Calculated properties

An In atom (bonded to 5 O; 3.25 Å from the defect) at interstitial H (charge +1; as a hydroxyl; nearest metals Zn at 2.5 Å, In at 2.6 Å, In at 2.6 Å, In at 3.3 Å and Zn at 3.4 Å) in amorphous In-Ga-Zn oxide (In:Ga:Zn = 4:1:1) was studied in LAK on r2SCAN geometries (remark: such values missed their lab check, which had only other elements; a learned potential made the glass), where its quadrupole coupling C_Q of ¹¹⁵In equals 152 MHz.

Within RPBE, Al segregant at the O-terminated Cu(111)/α-Al2O3(0001) coincidence interface (1 solute per 0.72 nm², 13:4 surface unit cell match, twist angle 13.9°, Al2O3 strain -4.2% and -4.2%) (remark: not checked against measurements; an idealized interface, with no sites tried inside the Al2O3; a lower, rearranged form isn't counted; it has slipped into the other material's first layer; the host has moments that may be an artifact) is found to have a segregation energy from a substitutional site in bulk Cu (negative if bound) (most stable site) of -4.85 eV.

Within r2SCAN+rVV10, Zr-doped layered hexagonal Zn0.67Mg0.33O with charge-compensating cation vacancies (Zr on 4.17%, vacancies on 4.17% of cation sites), layers held flat (stress-free, Zn28Mg16Zr2O48 SQS supercell, one configuration) is found to have a mean Bader charge of Zn of 1.30 e, a mean Bader charge of Mg of 1.74 e, a mean Bader charge of Zr of 2.57 e and a mean Bader charge of O of -1.45 e.

The reaction N(surface) + 3/2 Br2(g) → 3 Br(surface) + 1/2 N2(g) on initially bare β-Si3N4(10-10), after replacing 0.8 N per nm² by 3 Br each (1.32 nm² cell) was studied in HSE06//r2SCAN+rVV10 (remark: not checked against measurements; a rebuilt layer, which a real surface needn't reach), where its mean reaction energy (from zero up to this coverage) equals -7.51 eV.

the reaction Ru(cymene)(tmm)* → Ru(cyclo[C(C(CH3)2)CHCHC(CH3)CHCH])(tmm)* + H* on Ru(0001) precovered with 5.0 O per nm² (1.59 nm² cell, cymene: p-cymene, tmm: trimethylenemethane) was studied in rev-vdW-DF2, where its C-H distance in the transition state (breaking bond) equals 1.51 Å, its magnitude of the transition state's imaginary frequency (rigid slab) equals 845 cm-1, its net Bader charge on the adsorbate in the transition state equals 0.00 e and its zero-point correction to the forward barrier equals -0.20 eV.

The band of the bend of OH bonded to two Hf (mixed with the antisymmetric Hf-O stretch of O bonded to three Hf; the 3rd highest in wavenumber of 4 such; one mode per cell) at the reacting site after the step O-HfCl3* + H2O → O-HfCl2(OH)* + HCl (earlier: HfCl4 binds at O-H and loses Cl as HCl) on hydroxylated monoclinic HfO2(-111), with 2.3 terminal OH and 2.3 bridging OH per nm² (1.3 nm² cell) was studied in r2SCAN+rVV10 (remark: not checked against measurements; the product may have lower forms), where its infrared intensity (per cell, field normal to the surface) equals 0.0 km/mol.

Within r2SCAN with semicore states, an O atom (bonded to 2 Ga and 1 Zn at 1.86 to 2.08 Å) in amorphous indium gallium zinc oxide with an atomic ratio of In:Ga:Zn = 1:4:1 (defect-free quenched configuration #3) (remark: such values missed their lab check; a learned potential made the glass) is found to have a quadrupole coupling C_Q of ¹⁷O of 4.83 MHz.

An O atom (neighbours Zn at 1.95 Å (which has 4 O), Ga at 1.96 Å (3 O), Zn at 1.98 Å (4 O), In at 2.21 Å (5 O); 3.21 Å from the defect) at an O vacancy (charge 0; the missing O was bonded to 1 Ga and 2 Zn; nearest metals Zn at 1.3 Å, Ga at 1.6 Å, Ga at 2.8 Å, Zn at 2.9 Å and Zn at 3.4 Å) in amorphous indium gallium zinc oxide with an atomic ratio of In:Ga:Zn = 1:3:6 (1 eV broadening, energies calibrated against the measured ZnO peak) was studied in r2SCAN with half a core hole (remark: not checked against measurements; a learned potential made the glass), where its peak cross-section of the O K-edge absorption (the only peak) equals 1.31 Mb.

CH3OH* → CH2OH* + H* on Rh(211) at an hfac precoverage of 1.7 nm⁻² (1.78 nm² cell, hfac: hexafluoroacetylacetonate) was studied in r2SCAN+rVV10//rev-vdW-DF2 (remark: the same calculation in rev-vdW-DF2 missed its lab check on clean surfaces' barriers; the layer has a lower arrangement that the search missed; the layer rearranges into a higher form than its reference, and a lower one may exist; the search may have missed a lower arrangement of the layer; any barrier to entering the layer is left out; the slab's lower magnetic state isn't used), where its energy of the transition state relative to the gas-phase reactant equals -0.91 eV.

An O atom (bonded to H and C; donating an H bond to O) of intact adsorbed tBuCOOH on OH-terminated m-ZrO2(-111) (4.5 bridging OH nm⁻²) (surface concentration Γ = 0.75 nm⁻²) was studied in r2SCAN+rVV10 (remark: at best metastable, as a reacted form is lower), where its bond length O-H equals 1.03 Å, its bond length O-C equals 1.30 Å, its hydrogen-bond length from H to its acceptor (donated to O) equals 1.53 Å and its height above the adsorbate-free surface's top heavy atom equals 1.9 Å.

Within HSE06 on r2SCAN geometries, an O atom (bonded to 3 In and 1 Ga; 2.53 Å from the defect) at interstitial H (charge +1; as a hydroxyl; nearest metals In at 2.3 Å, In at 2.6 Å, In at 2.7 Å, In at 2.7 Å and Ga at 3.0 Å) in non-crystalline In-Ga oxide of metal composition In:Ga = 2:1 (remark: such values missed their lab check; a learned potential made the glass) is found to have a quadrupole coupling C_Q of ¹⁷O of -2.14 MHz.

A Zn atom (bonded to 4 O; 3.40 Å from the defect) at interstitial H (charge +1; as a hydroxyl; nearest metals Ga at 2.4 Å, In at 2.6 Å, Zn at 2.7 Å, Ga at 2.9 Å and Zn at 3.4 Å) in amorphous InGaZnO4 of low density (5.24 g/cm³) was studied in LAK on r2SCAN geometries (remark: such values missed their lab check; a learned potential made the glass), where its quadrupole coupling C_Q of ⁶⁷Zn equals 19.7 MHz.

Ga on Hf's site next to a vacancy of O in HfZrO4 [Pc] (polar orthorhombic phase, Hf and Zr in alternate (001) planes, charge +2, spin 1/2, on the O site with 2 Hf and 1 Zr at a mean 2.11 Å, about C1 symmetry, nucleus: Ga with 5 O at 1.88 to 2.12 Å, part of the defect, 2.01 Å from the atom with the most spin) was studied in r2SCAN on HSE06 geometries, where its net spin on the atom (in its Voronoi cell) equals -0.010 electrons.

A Si atom (bonded to 2 H and 2 I) of intact adsorbed SiH2I2 on (100)-oriented Si0.5Ge0.5 with a bare surface (tilted dimers, p(2×2) superstructure) (surface concentration Γ = 0.82 nm⁻²) was studied in r2SCAN ΔSCF on r2SCAN+rVV10 geometries (remark: not checked against measurements; one random arrangement of the alloy; at best metastable, as a reacted form is lower), where its initial-state part of the Si 2p3/2 shift (relative to Si bonded to 2 H and 2 I in gaseous SiH2I2) equals 0.80 eV.

Within ωB97M-V/SMD//B3LYP-D4, the etch reaction of Si(SiH3)3-SiH3 with NH4⁺/F⁻ (silicon cluster model, Si-Si bond breaking, aqueous) (microsolvated by 3 additional H2O, c(preassociated etchant) = 1 mol/L, direct path without an adduct) (remark: this method missed its lab check) is found to have a Gibbs energy of the reactant complex relative to the separated reactants (25 °C) of 31.4 kJ/mol, a Gibbs energy of the intermediate relative to the separated reactants (with the bond broken and a new group on the center, 25 °C) of 114.7 kJ/mol, a Gibbs energy of the second transition state relative to the separated reactants (H transfer, 25 °C) of 131.2 kJ/mol and a Gibbs energy of the product complex relative to the separated reactants (25 °C) of 4.8 kJ/mol.

Within RPBE//rev-vdW-DF2, bond cleavage in adsorbed SiCl2I yielding SiCl2* + I* on the Mo/Si termination of tetragonal MoSi2(110) (remark: not checked against measurements) is found to have a reaction energy (each species adsorbed separately) of -0.16 eV.